Simulation summary

PBE gives calcium titanium nitride (CaTiN2) (space group I-42d) a magnetic moment per atom of 0.0 Bohr magnetons per atom.
HSEsol gives sodium copper beryllium arsenide (NaCuBe2As2) (space group P-3m1) a calculated direct band gap of 1.85 eV, a density ρ of 4.54 g/cm3 and an energy relative to competing phases of 56 meV atom⁻¹.
PBE predicts that ScTaIr2 (space group P42/mmc) has an enthalpy of formation of -0.7 eV atom⁻¹.
r2SCAN gives As1 Ge1 Mo1 Rh1 (space group P2_1/m) an enthalpy of formation of -0.3 eV atom⁻¹.
PBE0 gives B2 O6 S1 (space group I-42d) a magnetic moment per atom of 0.0 Bohr magnetons per atom.
r2SCAN predicts that yttrium iron oxide (YFe2O4) (space group P2/c) has a magnetic moment per atom of 0.0 Bohr magnetons per atom.
HSE06 predicts that K2PdBr5 (space group P4/mmm) has a calculated bandgap energy of 0.9 eV.
r²SCAN+U+rVV10 predicts that Cl5 K2 N1 W1 (space group I4mm) has a magnetic moment per atom of 0.0 Bohr magnetons per atom.
r2SCAN gives iron ruthenium silicide (Fe3RuSi4) (space group Cmmm) a density ρ of 7.32 g/cm3, an energy relative to competing phases of 60 meV atom⁻¹, an E_coh of 5.19 eV atom⁻¹ and a total density of states (TDOS) at E_F of 0.08 per eV per atom.
r2SCAN predicts that N2 O2 Th1 U1 (space group R-3m) has an enthalpy of formation of -2.8 eV atom⁻¹.
r2SCAN predicts that thorium vanadium oxide (ThV2O6) (space group C2/m) has a volume of 12 Å³/atom.
r²SCAN+rVV10 gives TlInP2S6 (space group P-31c) a calculated bandgap energy of 1.3 eV.
r2SCAN predicts that intermetallic LiLu2In (space group Fm-3m) has a density ρ of 8.18 g/cm3, an energy relative to competing phases of 26 meV atom⁻¹, an E_coh of 3.45 eV atom⁻¹ and a total density of states (TDOS) at E_F of 0.62 per eV per atom.
PBE predicts that SrPtSi (space group P213) has a magnetic moment per atom of 0.0 Bohr magnetons per atom.
r2SCAN predicts that sodium nickel oxide (Na4NiO4) (space group Cmcm) has a calculated direct band gap of 0.35 eV.
r2SCAN predicts that K2Nb2O5F (space group P4/mmm) has a density ρ of 4.61 g/cm3, an energy relative to competing phases of 64 meV atom⁻¹, an E_coh of 5.73 eV atom⁻¹ and a total density of states (TDOS) at E_F of 0.20 per eV per atom.